YMg5Ba4 (P4/mmm, #123), (110) facet, film 5.8 angstroms in thickness
functional: DFT-HSE06
calculated band gap: 0.00 eV

MnK2I5Cl (I4mm, #107)
functional: PET-OMat-S (machine-learned potential)
volume: 38.8 Å³/atom

Sr2SnO4 (distrontium stannate) (Cmce, #64), (110) facet, film 13.0 angstroms in thickness
functional: WC
electron affinity: 2.84 eV

C15 Cr2Nb (Fd-3m, #227), Cd replacing Cr, sublattice concentration 1/16
functional: OFR2
substitution energy: 1.80 eV

InAg4Au (Cmmm, #65), (100) facet, film 4.1 angstroms in thickness
functional: DFT-PBEsol
remark: doubtful: the k-mesh, or the interpolation on it, may be too coarse
work function: 4.38 eV

Sn2NbZrS8 (Pm, #6), Al replacing Sn (site 2 of 2), sublattice concentration 1/8
functional: mBEEF
density of states within about 0.4 eV of the Fermi level: 0.190 states/eV per atom

Ca3Cu4Si2 (C2/m)
functional: DFT-PBEsol
volume: 19.0 Å³/atom

Al4Ag2Ni (I4mm, #107), (100) facet, film 4.3 angstroms in thickness
functional: PET-OMat-S (machine-learned potential)
surface energy: 1.16 J/m2

Cu2AgMg3 (P4/mmm, #123)
functional: MACE-MPA-0 (machine-learned potential)
bulk modulus: 63 GPa

PdRb2F6 (Fm-3m, #225), (111) facet, film 19.8 angstroms in thickness
functional: rev-vdW-DF2
electron affinity: 4.49 eV

Hg2Zn2STe3 (Cm), Al substituting for Zn (next to 4 Te), 1 in 8
functional: DFT-HSE06
remark: doubtful: it includes the strain energy of another functional's geometry
substitution energy: 0.71 eV

TaGaSrO5 (C2/c, #15), (010) facet, film 9.2 angstroms in thickness
functional: N12-SX
ionization energy: 6.50 eV